- NaCrF6 (Fm-3m), Ca substituting for Na, 1 in 4: v2-sregTM spin polarization near the Fermi level 100 %, total spin magnetic moment of the cell 5 μB, largest single-site spin moment (m_max) 1.295 μB
- BiSn2In9 (#123), neutral In vacancy (site 1 of 4), simulation box of 24 atoms: DFT (r2SCAN) average displacement of first-nearest-neighbor atoms away from the defect site -0.035 Å, maximum atomic displacement in the host lattice 0.070 Å
- TaWGe (P31m), Hf substituting for Ta, 1 in 9: DFT (r2SCAN) DOS within ~0.4 eV of E_F 0.427 states/eV per atom
- CoRb2I4 (#11): DFT (PBEsol) calculated largest gap near E_F 0.539 eV, calculated electronic gap between occupied and empty levels 0.539 eV
- Nb3TiZr2N6 (#156), S dopant on a N site (site 3 of 6), 1 in every 24 substituted: DFT (PBEsol) DOS within ~0.4 eV of E_F 0.355 states/eV per atom
- La2C2O (C2/c), (010) surface, 6.4 Å film: DFT (r2SCAN) DOS within ~0.2 eV of E_F 0.489 states/eV per atom
- ReLaK2N4 (#82), (100) facet, film thickness 12.1 Å: r2SCAN+SOC valence band maximum below the vacuum level 4.12 eV
- NbTeBr3 (#13): r2SCAN+D3(BJ) length of lattice vector a 6.668 Å, length of lattice vector b 7.177 Å, c-axis length 12.61 Å
- Hf4Mn2Fe3Co3 (P-1): DFT (PBEsol) density 12.11 g/cm³, mean nearest-neighbour (NN) spacing 2.527 Å, length of lattice vector a 4.849 Å, length of lattice vector b 4.873 Å, c-axis length 8.263 Å, average bond length from Co to its 6 closest atoms 2.432 Å
- Al3Cu2Ir2Ru3 (#2), neutral Ru vacancy (8-fold site), simulation box of 30 atoms: DFT (PBEsol) DOS within ~0.4 eV of E_F 0.855 states/eV per atom
- Ta2S, sheet: hybrid DFT (HSE06) (remark: doubtful: it includes the strain energy of another functional's geometry) formation enthalpy -0.66 eV per atom
- WMoC (P-3m1), (10-10) surface, 5.3 Å film: DFT (PBEsol) surface energy 3.30 J m⁻²
- GaNiCoHf (#216), (110) facet, film thickness 8.5 Å: hybrid DFT (HSE06) net magnetic moment μ 0.35 Bohr magnetons per atom
- MgCd5Se2Te4 (P3m1), neutral Cd vacancy (site 5 of 5), 36-atom cell: rev-vdW-DF2 (remark: doubtful: the moment doesn't fit the electron count, so bands are partly filled on this k-mesh) total spin magnetic moment of the cell 1.115 μB, largest single-site spin moment (m_max) 0.133 μB
- AgAuC4N4 (#13), Se dopant on a N site (site 2 of 2), 1 in every 16 substituted: MS0 total spin magnetic moment of the cell 1.002 μB, largest single-site spin moment (m_max) 0.239 μB
- NiNbTaSi2 (#8): DFT (PBEsol) DOS within ~0.4 eV of E_F 0.319 states/eV per atom, Hill-averaged shear modulus G_H 136.7 GPa, Young's modulus (Voigt–Reuss–Hill average) 340.6 GPa, enthalpy of mixing ΔH_mix from the Immm end members Nb2NiSi2 and Ta2NiSi2 -1.849 meV/atom, Voigt-Reuss-Hill Poisson ratio ν_VRH 0.246, polycrystalline P-wave velocity 6.608 km s⁻¹